DFT results

## α-cristobalite SiO2(101) with 4.9 single silanols per nm², reaction O-SiH(OH)2* + H2O → O-Si(OH)3* + H2 (co-reactant's ligand exchange; following O-H* + SiH(NMe2)3 → O-SiH(NMe2)2* + HNMe2 and then O-SiH(NMe2)2* + H2O → O-SiH(NMe2)(OH)* + HNMe2 and then O-SiH(NMe2)(OH)* + H2O → O-SiH(OH)2* + HNMe2; the grafted Si is bonded to one O of the surface), 1.63 nm² cell
r²SCAN+rVV10 results
energy of the slab's highest occupied state with respect to vacuum after reaction and desorption of any gaseous byproduct: -7.90 eV
position of the reacted slab's lowest empty electronic state relative to E_vac after release of any product gas: -1.44 eV
Δμ_⊥ per cell after the step vs. the surface before it (positive outward, any gas product removed): 0.08 e Å